{"formula": "rutile GeO₂ (P42/mnm) with Nb at 4.17% of the Ge positions and a dopant density of 1.5 × 10²¹ /cm³", "case": "periodically repeated neutral dopants, lattice constants fixed at the undoped r2SCAN values", "xc": "DFT (r2SCAN)", "remark": "not checked against measurements", "average linear lattice expansion if the cell were free to relax [%]": 0.412, "strain along the c axis if the cell were allowed to relax [%]": 0.677, "lattice strain ε_⊥c for an unconstrained cell [%]": 0.280, "linear lattice dilation per unit dopant density [Å^3]": 2.76, "calculated band gap change due to dopant-induced lattice strain alone [eV]": -0.189}
{"formula": "2H-WSe2 (P63/mmc) with Ti on 4.17% of the W sites (6.7×10²⁰ cm⁻³)", "case": "bulk layered crystal, periodic array of neutral dopants, at the undoped r2SCAN+rVV10 lattice", "xc": "r2SCAN+rVV10", "remark": "not checked against measurements; rough, as the carriers share unlike valleys", "average linear lattice expansion if the cell were free to relax [%]": 0.002, "strain along the c axis if the cell were allowed to relax [%]": -0.724, "lattice strain ε_⊥c for an unconstrained cell [%]": 0.365, "linear lattice dilation per unit dopant density [Å^3]": 0.03, "calculated band gap change due to dopant-induced lattice strain alone [eV]": -0.038}